Simulation summary

crystal, space group, case, functional, remark, result
atomic H adsorbed on clean Ge(100)-p(2×2) with buckled dimers, -, coverage of 0.78 nm⁻², RPBE-D3//r2SCAN+rVV10, the same calculation in r2SCAN+rVV10 missed its lab check, adsorbate binding energy Eb (more negative = stronger binding) -2.42 eV; ΔE_ads relative to ½ H2(g) -0.13 eV
"Si(100)-(2×1), with one H on each dimer atom", -, "reaction Si-H* + B2H6 → Si-B2H5* + H2, 1.18 nm² cell", r2SCAN+rVV10, not checked against measurements; other bonds change too; the gaseous product is hardly bound there, E(adsorbed products) − E(separated reactants) 1.08 eV
4H-SiC(0001) slab with one OH adsorbed on every first-layer Si atom, -, "band of the antisymmetric C-H stretch of CH3 bonded to Si (6 modes per cell) at the reacting site after the step O-H* + SiMe3(NMe2) → O-SiMe3* + HNMe2, slab model with a cell area of 1.0 nm²", rev-vdW-DF2, an idealized termination; the product may have lower forms, mean bond length ⟨r⟩ of the stretching bonds 1.102 Å
3-hexyne adsorbed on amorphous Al2O3 with 7.2 OH per nm², -, "coverage 0.45 × 10¹⁴ cm⁻², molecular state", HSE06-D3//r2SCAN+rVV10, "not checked against measurements; one small patch, and a learned potential made the glass; the surface is metastable, as it has a lower form; a bond of the surface opens", adsorbate binding energy Eb (more negative = stronger binding) -0.87 eV
an adatom of Cu on free-standing monolayer 2H-WS2, -, -, rev-vdW-DF2, such values missed their lab check, (+/0) defect level above the top of the valence band 1.00 eV; (+/0) defect level below the bottom of the conduction band 0.87 eV; ε(+1/0) − E_vac -4.93 eV; (0/-) defect level above the top of the valence band 2.05 eV; (0/-) defect level below the bottom of the conduction band -0.19 eV; ε(0/-1) − E_vac -3.87 eV
S segregant at the Ti-terminated Ir(111)/TiN(111) coincidence interface, -, "solute at the most compressed of the Ir sites, 1.02 nm² of interface per solute, matching 16:13 surface unit cells, rotated 13.9°, TiN at 0.8% and 0.8% strain", r2SCAN, "not checked against measurements; an idealized interface, with no sites tried inside the TiN", "ΔE_seg (bulk Ir substitutional reference, negative = exothermic segregation) -0.31 eV"
"bare CoSi2(111), ending in a Si-Co-Si trilayer", -, "surface Si atom (bonded to 3 Co and 2 Si, and to N of the adsorbate; level with the adsorbate-free surface's top heavy atom; one of 2 alike) beside intact adsorbed SiH2(NMe2)2, coverage 0.91 per nm²", r2SCAN ΔSCF on r2SCAN+rVV10 geometries, "its lab check passed, but had no case like this; partly dissociated, with a bond stretched by over 18%", Fermi-referenced Si 2p3/2 XPS binding energy calibrated to a single measured peak 99.46 eV; Si 2p3/2 binding energy shift relative to the substrate peak 0.07 eV; initial-state contribution to the substrate-referenced silicon 2p3/2 binding-energy shift 0.03 eV; final-state component of the Si 2p3/2 CLS (referenced to the substrate line) 0.04 eV
additional zinc atom in the amorphous WN matrix, -, "initially placed in the largest voids and relaxed, averaged over sites", r2SCAN, a learned potential made the glass, Bader partial charge of zinc at the transition state of the lowest-activation-energy hop 0.90 e; Bader volume of Zn at the saddle point of the lowest-barrier hop 10.2 Å³; atomic magnetic moment of Zn at the saddle of the minimum-barrier hop 0.0 Bohr magnetons; nearest-neighbor distance of Zn at the saddle point of the lowest-barrier hop 1.92 Å
the reactant complex of the gas-phase reaction MoOF4 + Si(NH2)4 → MoO(NHSi(NH2)3)F3 + HF, -, singlet; second reactant: a molecular model of an amino group; surface modeled: silicon nitride, ωB97X-D3(BJ), -, entropy relative to the separated reactants at 298 K and 1 bar -156.6 J/(mol K); Hirshfeld charge of the first reactant fragment -0.15 e
a-In-Zn-O (cation ratio In:Zn = 1:5), -, "H atom (neighbours Zn at 1.63 Å (which has 3 O), Zn at 1.78 Å (2 O); nearest O at 2.78 and 2.92 Å) at an O vacancy holding one H (charge -1; as H on metal; the missing O was bonded to 4 Zn; nearest metals Zn at 1.8 Å, Zn at 1.9 Å, Zn at 2.2 Å, Zn at 2.8 Å and Zn at 3.4 Å)", r2SCAN, "such values missed their lab check, which had only other elements; a learned potential made the glass; it may ionize in a larger cell; metals trap two of the electrons, and in HSE06 such forms are almost never as stable as charge +1", C_Q(²H) 0.066 MHz; electric field gradient asymmetry parameter 0.25
non-crystalline InGaZnO4 formed by cooling at 3 kelvin per picosecond, -, "O atom (bonded to 2 In and 2 Zn; 3.66 Å from the defect) at interstitial H (charge -1; as a hydroxyl; nearest metals Zn at 2.5 Å, Zn at 2.6 Å, Ga at 2.7 Å, Zn at 2.8 Å and Ga at 3.2 Å)", r2SCAN, "such values missed their lab check; a learned potential made the glass; metals trap two of the electrons, and in HSE06 such forms are almost never as stable as charge +1; includes a lasting rearrangement of the glass", ¹⁷O quadrupole coupling constant (C_Q) 3.06 MHz; electric field gradient asymmetry parameter 0.43
the gas-phase ion-pair formation e⁻ + NbF2Cl3 → NbFCl3⁺ + F⁻ + e⁻, -, -, r2SCAN-D4//ωB97X-D3(BJ), not checked against measurements, thermochemical reaction threshold ΔE(0 K) 9.39 eV
C54 TiSi2 with Mn substituted on Si sites at the (011) twin boundary, -, "replacing Si at 2.0 Å from the GB plane, one solute per 1.13 nm² of boundary, axes chosen so that a < b < c", r2SCAN, not checked against measurements, energy of the segregated solute minus that of the solute on a substitutional site in bulk TiSi2 -0.17 eV
m-O2Zr, -, "substitutional S impurity at the O site (S_O), 3-coordinate O site, mean O–Zr bond length 2.09 Å, spin-only moments 1 μB (charge +5) and 0 μB (charge +4), charge +4 in a higher-lying local minimum", DD-r2SCAN, it has rearranged away from the named sites; one charge is never the lowest (negative U); an unsure charge correction; such values missed their lab check, FWHM at 0 K of the luminescence from electron capture by a centre of charge +5 0.58 eV
Si2N2O, Cmc21, "vacancy of N next to a vacancy of Si, charge +1, spin 1, about C1 symmetry, nucleus: Si with 1 O at 1.61 Å and 3 N at 1.70 to 1.95 Å, 6.61 Å from the atom with the most spin", HSE06, the isotropic part lacks core polarization, weakest principal silicon-29 hyperfine coupling -5.34 MHz; ²⁹Si principal hyperfine coupling constant (intermediate in magnitude) -5.79 MHz; ²⁹Si A-tensor eigenvalue of greatest magnitude -9.32 MHz
the reaction CH2N* → HCN* + H* on Si-terminated MnP-type RhSi(011) (axes b < a < c), -, -, optB88-vdW//rev-vdW-DF2, the same calculation in rev-vdW-DF2 missed its lab check, activation barrier relative to the adsorbed reactant 1.03 eV
gaseous CF3CFC(O)CF3, -, -, ωB97M-V//ωB97X-D3(BJ), not checked against measurements, adiabatic IP (cation undergoes rearrangement) 10.08 eV
gas-phase reaction TaF4(NHMe) → TaF4 + NHMe, -, -, PBE0-D3(BJ), not checked against measurements, ΔH_diss(298 K) of the bond 372.8 kJ mol⁻¹; ΔS_rxn at 298 K and 1 bar 178 J/(mol K)
gaseous AlMe2(StBu)⁺, -, "doublet, cation of: (tert-butanethiolato)dimethylaluminium", ωB97X-D3(BJ), -, Hirshfeld partial charge on aluminum 0.59 e; net Hirshfeld charge of each methyl (CH3) ligand -0.09 e; Hirshfeld charge on the tert-butanethiolato ligand 0.59 e; unpaired spin population on aluminum from Hirshfeld analysis 0.03; spin population (Hirshfeld) of each Me ligand 0.02; Hirshfeld spin population on the tert-butanethiolato ligand 0.93
free-standing (111) slab of polar orthorhombic (Pca21) Hf0.5Zr0.5O2 with 2 cation layers, -, "polar axis ∥ c, alternating Hf/Zr planes, relaxed in-plane cell, as-cut areas, clean, +/− faces from as-cut P", one-shot HSE06 on r2SCAN+rVV10 orbitals and geometries, not checked against measurements, parent-crystal ΔE vs. bulk monoclinic (P21/c) 66.1 meV per cation
gaseous NEtMe2, -, name: ethyldimethylamine, ωB97M-V//ωB97X-D3(BJ), -, N(2p) character of the hole left by vertical ionisation 67 %; H(1s) character of the hole left by vertical ionisation 23 %; C(2p) character of the hole left by vertical ionisation 5 %; N(2s) character of the hole left by vertical ionisation 4 %; r.m.s. radius of the orbital that loses an electron on vertical ionisation 1.5 Å
Hf/N-terminated HfN(100) with adsorbed HfNCl, -, -, rev-vdW-DF2, this method missed its lab check, "ΔEf [Hf(s), HCl(g), NH3(g), H2(g) reference] -2.45 eV"
CHC overlayer on CsCl-structured RuSi(110) with both Ru and Si exposed, -, periodic surface cell of 0.97 square nanometres, r2SCAN+rVV10//rev-vdW-DF2, not checked against measurements; lies above a mixture of thinner and denser layers in rev-vdW-DF2, "mean reaction energy per adsorbate for forming the adlayer from CH4(g) and H2(g), at 8.2 nm⁻² 4.17 eV"
OH-terminated amorphous HfO2 (6.7 OH nm⁻²), -, "reaction O-H* + HfCp2Me2 → O-Hf(C5H5)2Me* + CH4 (HfCp2Me2 = bis(cyclopentadienyl)dimethylhafnium) at a full inhibitor layer of aniline (bound by aniline + OH* → C6H6N* + H2O; 4.2 per nm²), 1.19 nm² periodic slab model", ωB97M-V//r2SCAN+rVV10, "not checked against measurements; from a constrained structure, not a true saddle; one patch of a glass that a learned potential made", "apparent barrier (transition state vs. separated reactants) 5.15 eV; Ea from the adsorbed state 5.96 eV; ETS(inhibited) − ETS(uninhibited), each at its best site 5.49 eV"
transition state for diffusion of O into the Al-terminated γ-TiAl(110) surface, -, "indices of the four-atom cell, 1.5 O atoms/nm², between its most stable site up to 2.15 Å deep and that 2.15 to 5 Å deep", rev-vdW-DF2, -, O height above the topmost atoms of the clean surface -4.56 Å; O–Al nearest-neighbour distance 1.88 Å; O–Ti nearest-neighbour distance 2.05 Å; O Bader charge -1.75 e
Mo((CH3)3CN)2* → Mo((CH3)3CN)* + (CH3)3CN* on the Mo(111) surface, -, -, rev-vdW-DF2, this method missed its lab check, activation barrier relative to the adsorbed reactant 1.25 eV
organosilicate glass (SiCOH) with two methyl groups to three Si (modelled as Si27C18O45H54), -, "reaction Si-O + CH3OH → Si-OCH3 + H-O of one molecule with one Si-O bond, at one 1.62 Å bond picked as typical, with the attacked Si bonded to 4 O, and the leaving O to 2 Si at an angle of 139° to the bond", rev-vdW-DF2 on r2SCAN+rVV10 geometries, the same calculation in r2SCAN+rVV10 missed its lab check on reaction energies; the glass is a bond-switching model, "energy change on reaction, starting from the free gas and the gas-free glass (negative when favoured) 0.18 eV"
"TiN (100), bare", -, "reaction EtOH → OEt* + H* (by O-H scission, with the H going to the surface's N; EtOH = ethanol), A = 1.16 nm², P = 10 Pa", transition-state theory on r2SCAN+rVV10, this method missed its lab check on sticking probabilities, "Arrhenius activation energy of the reaction from the adsorbed state at 250 °C 0.20 eV; log10(A / s⁻¹) for the reaction from the adsorbed state at 250 °C 12.6; log10 of the rate constant from the adsorbed state in s⁻¹ at 250 °C 10.6; log10 of the backward rate constant (s⁻¹) at 250 °C 10.6; base-10 logarithm of the per-site forward rate in s⁻¹ at 250 °C, assuming no reverse reaction 4.5"
a-Si3N4 with an areal density of 4.3 per nm² for NH2 and 4.3 per nm² for NH, -, "H2O adsorbed on a full inhibitor layer of acetic acid (bound by AcOH + NH2* → C2H3O2* + NH3; 4.3 per nm²), 1.16 nm² periodic slab model", transition-state theory on HSE06-D3(BJ)//r2SCAN+rVV10, r2SCAN+rVV10 missed its lab check on layers' densities and losses; one patch of a glass that a learned potential made; the slab has a lower form, Arrhenius Ea for molecular desorption at 250 °C 0.45 eV; log10(k_des/s⁻¹) for molecular desorption at 150 °C 10.5; log10(k_des/s⁻¹) for molecular desorption at 250 °C 11.6; log10(k_des/s⁻¹) for molecular desorption at 350 °C 12.2; log10(k_des/s⁻¹) for molecular desorption at 450 °C 12.7
the aqueous cleavage of the Si-N bond of Si(NH2)F2-NHSiH3 (a cluster model of silicon nitride) by acid hydrolysis with H3O⁺, -, "3 further explicit waters, etchant at 1 mol/L, associative path", ωB97M-V/C-PCM//B3LYP-D4, "this method missed its lab check; in ωB97M-V/SMD it lies below a neighboring minimum, so is no barrier from that side", "relative Gibbs energy of TS2 (hydrogen transfer, 25 °C, separated reactants as zero) -8.1 kJ mol⁻¹"
amorphous Ga-Zn oxide (Ga:Zn = 1:5), -, "O vacancy (charge +1; the missing O was bonded to 1 Ga and 2 Zn; nearest metals Ga at 1.7 Å, Zn at 1.9 Å, Zn at 2.3 Å, Zn at 3.3 Å and Zn at 3.6 Å)", LAK on r2SCAN geometries, not checked against measurements; a learned potential made the glass; the structure isn't a minimum in HSE06; this form is never the stable one in HSE06, "RMS field spread σB of the whole In, Ga and H EPR hyperfine pattern about its center of gravity 70.8 mT; overall ESR hyperfine broadening from In, Ga and H nuclei (standard deviation σ, single dominant nucleus excluded) 0.6 mT; spin participation ratio (as a fraction of a cell of about 150 atoms) 0.048"
"hydroxylated α-cristobalite SiO2(101) (single silanols, 4.9 OH/nm²)", -, "band of the O-H stretch of hydrogen-bonded OH bonded to Mo (one mode per cell) at the reacting site after the step O-MoCl4* + H2O → O-MoCl3(OH)* + HCl (earlier: MoCl5 binds at O-H and loses Cl as HCl), slab model with a cell area of 1.6 nm²", PBEsol, the product may have lower forms, mean bond length ⟨r⟩ of the stretching bonds 1.037 Å